Simulation summary

crystal  space group  case  theory  remark  result  measured
zircon-type ZrSiO4  -  +1.5% biaxial strain in the (100) plane, other dimensions held  DFT (r2SCAN)  -  hole mass (harmonic mean over directions) 2.368 m_e; energy relative to the unstrained cell 8.344 meV/atom; mean in-plane stress, positive in tension 8.354 GPa  -
anatase titanium dioxide  -  +0.8% biaxial strain in the (100) plane  mBJ  -  hole mass (harmonic mean over directions) 1.971 m_e  unstrained TiO2 (anatase, I41/amd): hole mass = 0.8 m_e
wurtzite aluminum arsenide  P63mc  -  DFT-LDA  -  hole mass (harmonic mean over directions) 0.300 m_e; shear modulus (Hill average) 41.56 GPa; Young's modulus (Hill average) 105.1 GPa; elastic constant C11 135.6 GPa; elastic constant C12 50.37 GPa  AlAs (F-43m): shear modulus = 44 GPa, Young's modulus = 116 GPa
CdZn5S3Se3  Cm  -1.5% biaxial strain in the (001) plane, other dimensions held  DFT (PBEsol)  -  hole mass (harmonic mean over directions) 0.331 m_e; energy relative to the unstrained cell 5.339 meV/atom; mean in-plane stress, positive in tension -2.463 GPa  -
MnSe2O6  P21/c  +1.5% uniaxial strain along [001]  DFT (r2SCAN)  doubtful  hole mass (harmonic mean over directions) 3.073 m_e  -
Hf3Si3N8  P-6  -  optB88-vdW  -  hole mass (harmonic mean over directions) 3.212 m_e  -
La3LuO6  Cm  -  r²SCAN+rVV10  doubtful  hole mass (harmonic mean over directions) 2.858 m_e  -
B1 calcium sulfide  -  -1.5% biaxial strain in the (001) plane  WC  -  hole mass (harmonic mean over directions) 0.479 m_e  -
4H-zinc sulfide  -  +1.5% biaxial strain in the (0001) plane, other dimensions held  PBEsol+U  -  hole mass (harmonic mean over directions) 0.395 m_e  unstrained ZnS (wurtzite, P63mc): hole mass = 0.6 m_e
Sn2Pt2S7Se  P3m1  -2.25% biaxial strain in the (0001) plane, other dimensions held  DFT-LDA  -  hole mass (harmonic mean over directions) 1.089 m_e  -
InGaO3  R32  +2% biaxial strain in the (0001) plane  DFT-LDA  doubtful  hole mass (harmonic mean over directions) 2.506 m_e  -
NaKNiF4  I4mm  -  vdW-DF  -  hole mass (harmonic mean over directions) 1.278 m_e; largest spin moment on one atom 1.707 μB  -
ZnTeO4  F-43m  -  DFT (PBE)  doubtful  hole mass (harmonic mean over directions) 4.998 m_e  -
Sr2ZrSnO6  I4/m  -1% biaxial strain in the (110) plane  DFT (PBEsol)  doubtful  hole mass (harmonic mean over directions) 2.262 m_e  -
Hf2GeO6  Immm  -  DFT (PBEsol)  doubtful  hole mass (harmonic mean over directions) 1.009 m_e  -
GeSiO4  C2  -3.6% biaxial strain in the (001) plane  DFT (PBE)  doubtful  hole mass (harmonic mean over directions) 3.695 m_e  -
GaAlN2  P3m1  +1% uniaxial strain along [1-100]  AM05  -  hole mass (harmonic mean over directions) 0.597 m_e  -
GaAl2PAs2  Cm  -2.25% biaxial strain in the (001) plane, other dimensions held  DFT (r2SCAN)  -  hole mass (harmonic mean over directions) 0.269 m_e  -
P2Se5  Fdd2  -  DFT (PBEsol)  -  hole mass (harmonic mean over directions) 0.833 m_e  -
In4GaBP6  Cm  -  DFT-LDA  -  hole mass (harmonic mean over directions) 0.130 m_e  -
lanthanum indium scandium oxide LaInSc2O6  R3  -  DFT (PBEsol)  doubtful  hole mass (harmonic mean over directions) 2.886 m_e  -
fluorite thorium dioxide  -  -  PBEsol+D3(BJ)-ATM  -  hole mass (harmonic mean over directions) 1.169 m_e  -
monoclinic HfO2  P21/c  -1.5% biaxial strain in the (100) plane  LDA (VWN)  doubtful  hole mass (harmonic mean over directions) 2.515 m_e  -
hafnium zirconium oxide HfZr3O8  P-4m2  +0.75% biaxial strain in the (001) plane  DFT (PBE)  doubtful  hole mass (harmonic mean over directions) 1.474 m_e  -